Calculated properties

DFT-PBEsol run on PtCoAl (No. 107), (100) surface plane, film 6.9 angstroms in thickness finished: average nearest-neighbor distance = 2.405 Å, slab thickness between the outermost nuclei = 6.022 Å, separation of the closest pair of atoms = 2.215 Å
DFT-PBE run on Pd2GeSi (Pmn21), (100) surface, 3.5 Å film finished: average nearest-neighbor distance = 2.355 Å, slab thickness between the outermost nuclei = 2.650 Å, separation of the closest pair of atoms = 2.302 Å
DFT-PBE run on Ga3SbAs2 (No. 156), (11-20) surface plane, film 4.2 angstroms in thickness finished: average nearest-neighbor distance = 2.471 Å, slab thickness between the outermost nuclei = 2.983 Å, separation of the closest pair of atoms = 2.431 Å
DFT-PBE run on HfSiC2 (R3m), (11-20) surface, 5.0 Å film finished: average nearest-neighbor distance = 1.936 Å, slab thickness between the outermost nuclei = 3.569 Å, separation of the closest pair of atoms = 1.819 Å
DFT-r2SCAN run on HfCoNiSi2 (No. 129), (100) surface plane, film 5.5 angstroms in thickness finished: average nearest-neighbor distance = 2.305 Å, slab thickness between the outermost nuclei = 4.104 Å, separation of the closest pair of atoms = 2.149 Å
DFT-r2SCAN run on YSc4N5 (No. 87), (001) surface plane, film 4.6 angstroms in thickness finished: average nearest-neighbor distance = 2.150 Å, slab thickness between the outermost nuclei = 2.624 Å, separation of the closest pair of atoms = 2.115 Å
DFT-PBEsol run on CrCo2Al (Fm-3m), (110) surface, 6.0 Å film (remark: doubtful) finished: average nearest-neighbor distance = 2.379 Å, slab thickness between the outermost nuclei = 4.365 Å, separation of the closest pair of atoms = 2.317 Å
DFT-PBEsol run on MgLu, (11-20) film, ≈10 Å thick, Lu → Y substitution at the outermost Lu sites finished: average nearest-neighbor distance = 3.212 Å, thickness excluding van der Waals radii = 8.484 Å, substituent–host nearest-neighbor distance in the film = 3.298 Å
DFT-r2SCAN run on wurtzite AlSb, (11-20) surface plane, film 10.9 angstroms in thickness finished: average nearest-neighbor distance = 2.654 Å, slab thickness between the outermost nuclei = 9.160 Å, separation of the closest pair of atoms = 2.622 Å
DFT-PBEsol run on IrCu2Al3 (No. 65), (100) surface plane, film 6.3 angstroms in thickness finished: average nearest-neighbor distance = 2.540 Å, slab thickness between the outermost nuclei = 4.435 Å, separation of the closest pair of atoms = 2.470 Å
DFT-PBE run on CsCl-type VMn, (110) surface plane, film 10.2 angstroms in thickness (remark: doubtful) finished: average nearest-neighbor distance = 2.441 Å, slab thickness between the outermost nuclei = 8.125 Å, separation of the closest pair of atoms = 2.372 Å
PBE+D3(BJ) run on Bi2Pd (No. 139), sheet, 2 ML finished: average nearest-neighbor distance = 2.965 Å, thickness excluding van der Waals radii = 10.14 Å, avg. interlayer spacing = 6.501 Å
DFT-r2SCAN run on SrCu2Sb2 (No. 129), (100) surface plane, film 6.8 angstroms in thickness finished: average nearest-neighbor distance = 2.753 Å, slab thickness between the outermost nuclei = 4.947 Å, separation of the closest pair of atoms = 2.553 Å
DFT (LDA) run on BaCa2Sb2 (No. 164), (11-20) surface plane, film 5.1 angstroms in thickness finished: average nearest-neighbor distance = 3.082 Å, slab thickness between the outermost nuclei = 2.488 Å, separation of the closest pair of atoms = 3.015 Å
DFT-PBEsol run on ordered Hf0.5Zr0.5C (No. 129), (100) surface plane, film 4.9 angstroms in thickness finished: average nearest-neighbor distance = 2.259 Å, slab thickness between the outermost nuclei = 3.181 Å, separation of the closest pair of atoms = 2.229 Å
DFT-PBE run on TaVO5 (No. 11), (010) surface plane, film 5.6 angstroms in thickness finished: average nearest-neighbor distance = 1.775 Å, slab thickness between the outermost nuclei = 5.537 Å, separation of the closest pair of atoms = 1.587 Å
DFT-PBEsol run on PbCdTe2 (No. 166), (11-20) surface plane, film 8.8 angstroms in thickness finished: average nearest-neighbor distance = 2.860 Å, slab thickness between the outermost nuclei = 7.430 Å, separation of the closest pair of atoms = 2.786 Å
DFT-PBE run on rock-salt YSb, (001) surface plane, film 18.6 angstroms in thickness finished: average nearest-neighbor distance = 3.070 Å, slab thickness between the outermost nuclei = 15.77 Å, separation of the closest pair of atoms = 3.004 Å
DFT-PBEsol run on beta-NiMn, (110) surface plane, film 8.1 angstroms in thickness finished: average nearest-neighbor distance = 2.436 Å, slab thickness between the outermost nuclei = 6.222 Å, separation of the closest pair of atoms = 2.378 Å
DFT-PBEsol run on MoN (No. 139), (110) surface plane, film 4.0 angstroms in thickness finished: average nearest-neighbor distance = 1.955 Å, slab thickness between the outermost nuclei = 2.103 Å, separation of the closest pair of atoms = 1.955 Å
DFT-PBEsol run on NbSiC2 (No. 160), (11-20) surface plane, film 8.0 angstroms in thickness finished: average nearest-neighbor distance = 1.901 Å, slab thickness between the outermost nuclei = 6.490 Å, separation of the closest pair of atoms = 1.810 Å
DFT-r2SCAN run on RuRh (No. 12), (001) surface plane, film 4.1 angstroms in thickness finished: average nearest-neighbor distance = 2.558 Å, slab thickness between the outermost nuclei = 2.259 Å, separation of the closest pair of atoms = 2.515 Å
DFT-PBEsol run on Mg2Zn, (001) film, ≈14 Å thick, Mg → Cd substitution at the outermost Mg sites finished: average nearest-neighbor distance = 2.761 Å, thickness excluding van der Waals radii = 12.50 Å, substituent–host nearest-neighbor distance in the film = 2.831 Å
DFT-PBE run on Co2CrSi (Fm-3m), (110) surface, 4.0 Å film finished: average nearest-neighbor distance = 2.368 Å, slab thickness between the outermost nuclei = 2.197 Å, separation of the closest pair of atoms = 2.363 Å